Q: What does PBE+D3(BJ) give for V_S^0 (site 3 of 4) in NbW3S8 (niobium tungsten sulfide) (P-6m2, No. 187) (36-atom cell) (remark: doubtful: the average over energy may be far from the value at the Fermi level itself, and can even change the other way)?
A: The near-Fermi-level density of states (DOS, window half-width ≈ 0.4 eV) is 0.206 states/eV per atom.

Q: What does LDA give for V_Nb^0 in a sheet of PdNb2S6 (palladium niobium sulfide) (27-atom cell) (remark: doubtful: the average over energy may be far from the value at the Fermi level itself, and can even change the other way)?
A: The near-Fermi-level density of states (DOS, window half-width ≈ 0.4 eV) is 0.205 states/eV per atom.

Task: estimate the optB86b-vdW result for Sn3SiGe4 (R3).
Answer: near-Fermi-level density of states (DOS, window half-width ≈ 0.4 eV) 0.319 states/eV per atom

Task: estimate the LDA result for Zn_Al in Li3Al2 intermetallic (R-3m, No. 166) (12.5% Zn).
Answer: near-Fermi-level density of states (DOS, window half-width ≈ 0.4 eV) 0.225 states/eV per atom

Q: What does LDA give for Ga4SeS2Te3 (Cm, No. 8)?
A: The near-Fermi-level density of states (DOS, window half-width ≈ 0.4 eV) is 0.284 states/eV per atom.

Q: What does PBE give for Hg3Ca3As2P (P3, No. 143)?
A: The near-Fermi-level density of states (DOS, window half-width ≈ 0.4 eV) is 0.389 states/eV per atom.

Task: estimate the PBE result for As_Si in Li2Si (lithium silicide) (R-3m, No. 166) (1 in 8).
Answer: near-Fermi-level density of states (DOS, window half-width ≈ 0.4 eV) 0.196 states/eV per atom

Task: estimate the PBE result for Hf2Nb3WN6 (hafnium niobium tungsten nitride) (P3m1, No. 156).
Answer: near-Fermi-level density of states (DOS, window half-width ≈ 0.4 eV) 0.320 states/eV per atom

Q: What does r2SCAN+SOC give for TiMo2Si6 (titanium molybdenum silicide) (C222, No. 21)?
A: The near-Fermi-level density of states (DOS, window half-width ≈ 0.4 eV) is 0.333 states/eV per atom.

Q: What does r2SCAN give for Cu_Ag (site 4 of 4) in Ag9In2Sn intermetallic (P2/m, No. 10) (1 in 18)?
A: The near-Fermi-level density of states (DOS, window half-width ≈ 0.4 eV) is 0.288 states/eV per atom.

Task: estimate the PBEsol result for a neutral Fe vacancy (site 1 of 3) in InFe3O6 (R3) (40-atom cell).
Answer: near-Fermi-level density of states (DOS, window half-width ≈ 0.4 eV) 0.665 states/eV per atom, spin polarization near EF -59.57 %, total spin magnetic moment of the cell 26.05 μB and largest single-site spin moment (m_max) 3.447 μB

Q: What does PBEsol give for Mg substituting for Zn in CuZn (R-3m) (1 in 16)?
A: The near-Fermi-level density of states (DOS, window half-width ≈ 0.4 eV) is 0.275 states/eV per atom.

Task: estimate the PBEsol result for In substituting for Ag in CaAgGe (P-62m) (11.1% In).
Answer: near-Fermi-level density of states (DOS, window half-width ≈ 0.4 eV) 0.471 states/eV per atom

Task: estimate the PBEsol result for η2-CuAl.
Answer: near-Fermi-level density of states (DOS, window half-width ≈ 0.4 eV) 0.195 states/eV per atom

Q: What does LDA give for a neutral Hf vacancy in HfTiN2 (Pmmn) (32-atom cell)?
A: The near-Fermi-level density of states (DOS, window half-width ≈ 0.4 eV) is 0.367 states/eV per atom.

Task: estimate the PBE result for Pb substituting for Sn (next to 6 Au) in Au5InSn6 (C2/m) (16.7% Pb).
Answer: near-Fermi-level density of states (DOS, window half-width ≈ 0.4 eV) 0.400 states/eV per atom

Q: What does r2SCAN give for Au_Ag (site 3 of 5) in Ag5CuSn2 intermetallic (Pm, No. 6) (10% Au)?
A: The near-Fermi-level density of states (DOS, window half-width ≈ 0.4 eV) is 0.239 states/eV per atom.

Q: What does PBEsol give for Si_Al (next to 12 Al) in ZnAl2 intermetallic (P-3m1, No. 164) (1 in 16)?
A: The near-Fermi-level density of states (DOS, window half-width ≈ 0.4 eV) is 0.361 states/eV per atom.

Task: estimate the LDA result for Cr_V in TiVSi4 (titanium vanadium silicide) (P21/m, No. 11) (1 in 4).
Answer: near-Fermi-level density of states (DOS, window half-width ≈ 0.4 eV) 0.480 states/eV per atom

Task: estimate the optB88-vdW result for V_Nb^0 in Nb2CP (P63/mmc, No. 194) (32-atom cell).
Answer: near-Fermi-level density of states (DOS, window half-width ≈ 0.4 eV) 0.282 states/eV per atom

Task: estimate the PBEsol result for Au_Pt in C15 Pt2Ca (Fd-3m, No. 227) (6.25% Au).
Answer: near-Fermi-level density of states (DOS, window half-width ≈ 0.4 eV) 0.579 states/eV per atom

Task: estimate the PBE result for Ge_As in rock salt tin monoarsenide (Fm-3m, No. 225) (1 in 16).
Answer: near-Fermi-level density of states (DOS, window half-width ≈ 0.4 eV) 0.391 states/eV per atom

Task: estimate the PBE+rVV10L result for v_C^0 (next to 3 Si and 1 V) in WVSi2C4 (P3m1, No. 156) (32-atom cell).
Answer: near-Fermi-level density of states (DOS, window half-width ≈ 0.4 eV) 0.480 states/eV per atom

Q: What does PBE give for Sc_Zr (next to 2 C and 4 N) in Zr2CN (P4/mmm, No. 123) (1 in 16)?
A: The near-Fermi-level density of states (DOS, window half-width ≈ 0.4 eV) is 0.216 states/eV per atom.

Q: What does PBEsol give for monostrontium ruthenate (I4/mcm, No. 140)?
A: The near-Fermi-level density of states (DOS, window half-width ≈ 0.4 eV) is 0.563 states/eV per atom, the spin polarization near EF is -20.24 % and the largest single-site spin moment (m_max) is 1.189 μB.
Experimentally, SrRuO3 (perovskite, Pnma) has an ordered moment of 1.4 μB (for Ru, neutron diffraction).

Q: What does PBE give for V_Sb^0 in pyrite-type platinum diantimonide (Pa-3, No. 205) (24-atom cell)?
A: The near-Fermi-level density of states (DOS, window half-width ≈ 0.4 eV) is 0.308 states/eV per atom.

Q: What does TPSS give for α-tungsten silicide (under -1.2% of biaxial strain in the (001) plane)?
A: The near-Fermi-level density of states (DOS, window half-width ≈ 0.4 eV) is 0.136 states/eV per atom.

Q: What does PBEsol give for YB2 (Cmmm)?
A: The near-Fermi-level density of states (DOS, window half-width ≈ 0.4 eV) is 0.346 states/eV per atom, the free-carrier plasma energy averaged over all directions is 5.277 eV and the ρ × λ (directional average) is 11.16 10⁻¹⁶ Ω m².

Q: What does r2SCAN give for Co_Os in A15 OsMo3 (1 in 8)?
A: The near-Fermi-level density of states (DOS, window half-width ≈ 0.4 eV) is 0.931 states/eV per atom, the spin polarization near EF is -1.46 %, the total spin magnetic moment of the cell is 2.484 μB and the largest single-site spin moment (m_max) is 1.736 μB.

Q: What does PBE give for TaNb2N3 (tantalum niobium nitride) (P-6m2, No. 187)?
A: The near-Fermi-level density of states (DOS, window half-width ≈ 0.4 eV) is 0.107 states/eV per atom.

Task: estimate the MS2 result for LaTi3Si4 (Pm).
Answer: near-Fermi-level density of states (DOS, window half-width ≈ 0.4 eV) 0.592 states/eV per atom

Q: What does LDA give for an isolated sheet of WTiTe4 (tungsten titanium telluride)?
A: The near-Fermi-level density of states (DOS, window half-width ≈ 0.4 eV) is 0.782 states/eV per atom.